Calculated properties

At the non-spin-polarized r2SCAN+rVV10//rev-vdW-DF2 level, RuO4(ads) → RuO3(ads) + O(ads) on the Ru(10-15) surface (remark: the same calculation in rev-vdW-DF2 missed its lab check; these minima needn't be the lowest) shows an E_TS − E_min, with min the local minimum just before the transition state of 0.103 eV and a transition-state energy relative to the local minimum just after it on the reaction path of 0.189 eV.
At the PBE0-D3(BJ)/SMD//B3LYP-D4 with 12 explicit outer waters level, the aqueous half-reaction [Cu(C2F3O2)(H2O)5]⁺ + e⁻ ⇌ [Cu(C2F3O2)(H2O)3] + 2 H2O (ligand, in any protonation state: trifluoroacetate) (remark: the method's mean absolute error on like measurements is 0.19 V) shows a standard electrode potential relative to the standard hydrogen electrode (SHE) of 0.25 V.
According to r2SCAN-D4//PBE0-D3(BJ), the gas-phase reaction Pt(dmap)2 + H2O → Pt(OH)(dmap) + Hdmap (dmap: 1-dimethylamino-2-propoxo) (remark: not checked against measurements; the saddle lies below the separated products; the barrier from the reactants' complex may be much higher) has an enthalpy of activation at 298 K (one step, relative to separated reactants) of 83.0 kJ mol⁻¹.
According to harmonic transition-state theory on rev-vdW-DF2, the reaction W((CH3)3CN)2* → W(CH3C(CH2)(CH3)N)((CH3)3CN)* + H* on W(110) (remark: this method missed its lab check on barriers) has a decadic logarithm of the forward rate coefficient in s⁻¹ at 200 °C of 6.2, a decadic logarithm of the forward rate coefficient in s⁻¹ at 300 °C of 7.1 and a decadic logarithm of the forward rate coefficient in s⁻¹ at 400 °C of 7.8.
According to binary-encounter-Bethe (BEB) theory on Hartree-Fock orbitals with an ωB97M-V threshold, gaseous PbMe2 (name: dimethyllead) (remark: not checked against measurements; too low, as an outer core shell is left out) has a total ionisation cross section σ_ion for 50 eV electrons of 10.8 Å², a total ionisation cross section σ_ion for 70 eV electrons of 10.9 Å², a total ionisation cross section σ_ion for 100 eV electrons of 10.1 Å², a total ionisation cross section σ_ion for 200 eV electrons of 7.58 Å², a total ionisation cross section σ_ion for 500 eV electrons of 4.24 Å² and a total ionisation cross section σ_ion for 1000 eV electrons of 2.52 Å².
According to HSE, Ti on W's site beside O on Se's site in free-standing monolayer 2H-WSe2 (remark: such sites, shapes and spins missed their lab check) has a q_Bader(O), charge state -1 of -1.20 e, a total spin moment, charge state -2 of 0.0 μ_B, a shortest Ti–O bond length, charge state -2 of 2.02 Å, a q_Bader(Ti), charge state -2 of 1.68 e, a shortest O–Ti bond length, charge state -2 of 2.02 Å and a q_Bader(O), charge state -2 of -1.20 e.
According to r²SCAN, an In_{Si} center in 4H-silicon carbide (at the h site of Si, total magnetic moment 1 μ_B for q = 0 and 0 μ_B for q = -1) (remark: such barriers missed their lab check, and real ones can be far lower) has an E_b (Marcus), hole capture, q = -1 of 0.01 eV.
According to optB88-vdW//r2SCAN+rVV10, the reaction OH* + toluidine → C7H8N* + H2O (toluidine = p-toluidine) on methylated amorphous SiO2 (a model of SiOCH), with 2.8 Si-CH3 and 1.4 OH per nm² (1.45 nm² cell) (remark: not checked against measurements; one patch of a glass that a learned potential made; the slab may have a lower form) has a reaction energy to the adsorbed products, relative to the separated reactants of -0.34 eV, an E(separated products) − E(separated reactants) of 0.01 eV and an E_des of the gaseous product of 0.36 eV.
According to r2SCAN on r2SCAN+rVV10 geometries, amorphous Si2N2O with 1.7 NH2, 3.4 OH and 3.4 NH per nm² (remark: one small patch, and a learned potential made the glass; the surface is metastable, as it has a lower form) has an ion-clamped dielectric constant in the middle of a thin slab, in the out-of-plane direction of 3.4.
According to r2SCAN ΔSCF on r2SCAN+rVV10 geometries, an I atom (in HfI3; bonded to Hf; one of 3 alike) of reacted HfI4 (split into ClHfI3 (with Cl from the slab, with no bond to the surface) and I (on Si)) on Si(100)-(2×1):Cl with Cl–Si–Si–Cl dimers (at a coverage of 0.85/nm²) (remark: its lab check passed, but had no case like this; other products may be lower) has an E_B(I 3d5/2) (adsorbate-free surface E_vac = 0, calibrated to one experimental line) of 625.40 eV.
At the rev-vdW-DF2 level, the reaction 3 Mo(CO)6(g) + SiCl4(g) + 2 H2(g) → Mo3Si(s) + 18 CO(g) + 4 HCl(g) (remark: this method missed its lab check, putting depositions too far uphill) shows an electronic energy of reaction of 16.95 eV, a free energy change of the reaction at 200 °C, 1 bar of each gas of 4.90 eV, a free energy change of the reaction at 300 °C, 1 bar of each gas of 2.60 eV and a free energy change of the reaction at 400 °C, 1 bar of each gas of 0.33 eV.
According to r2SCAN+rVV10, a freestanding ZrO2 membrane with (110) faces and 6 cation layers, derived from the tetragonal P42/nmc polymorph (indexed in a 3.6 × 3.6 × 5.2 Å basis, double-sided HF adsorption, 1 per side per 26 Å² cell) (remark: not checked against measurements; it may have no barrier to the lower form; only metastable) has a bulk-referenced out-of-plane strain between cation planes 1 and 2 (labeled from the surface, two-face average) of 2.5 %, a bulk-referenced out-of-plane strain between cation planes 2 and 3 (labeled from the surface, two-face average) of -0.1 % and a bulk-referenced out-of-plane strain between cation planes 3 and 4 (labeled from the surface, two-face average) of 0.6 %.
According to r2SCAN+rVV10, a surface Al atom (bonded to 5 O, and to N of the adsorbate; 1.2 Å below the adsorbate-free surface's top heavy atom) beside the adsorbed product of the step OH* + aniline → NHPh* + H2O on hydroxylated α-Al2O3(0001), with 15.3 bridging OH per nm² (coverage 0.73 per nm²) (remark: the product may have lower forms) has an Al-O bond length (min) of 1.89 Å, a distance from Al to its farthest bonded O neighbor of 1.93 Å and a bond length between surface Al and adsorbate N of 2.10 Å.
According to r2SCAN+rVV10, Sn-doped t-ZrO2 (P42/nmc) with 6.25% cation substitution and 3.12% of O sites vacant, the vacancies left uncompensated (stress-free, Zr30Sn2O62 SQS supercell, one configuration) (remark: this method missed its lab check) has a mean static k value at fixed strain of 42.4, a lowest principal static dielectric constant at constant strain of 19.7, an intermediate principal clamped static permittivity ε^S of 51.6 and a largest eigenvalue of the static dielectric tensor at fixed strain of 55.8.
According to HSE06 on r2SCAN geometries, a Ga atom (bonded to 5 O; 3.08 Å from the defect) at interstitial H (charge -1; as a hydroxyl; nearest metals Ga at 2.3 Å, Zn at 2.8 Å, Ga at 3.0 Å, Ga at 3.1 Å and Ga at 3.1 Å) in amorphous gallium zinc oxide with an atomic Ga:Zn ratio of 5:1 (remark: such values missed their lab check; a learned potential made the glass; metals trap two of the electrons, and in HSE06 such forms are almost never as stable as charge +1) has a C_Q(⁷¹Ga) of 21.2 MHz.
According to ωB97M-V/SMD//B3LYP-D4, the second transition state in the aqueous cleavage of the Si-H bond of Si(SiH3)3-H (a cluster model of silicon) by NH2O⁻ (3 further explicit waters, etchant at 1 mol/L, associative path; at this point: Si-H breaks and H transfer) has a Wiberg bond index of the Si–H bond to the leaving group of 0.12, an intrinsic atomic orbital (IAO) charge on the Si center of 0.43 e and an intrinsic atomic orbital (IAO) charge of the departing hydrogen of -0.25 e.